Calculated properties

At the r2SCAN level, a Eu-on-Al substitution in Al$_{40}$O$_{60}$ glass (mean over sites, Fermi level at the valence band's top, against distorted bcc Eu and fcc Al) (remark: the same calculation in HSE06 failed its lab check; a learned potential made the glass) shows a formation energy in charge state +1 of 1.11 eV, a formation energy in charge state 0 of 1.12 eV and a formation energy in charge state -1 of 3.95 eV.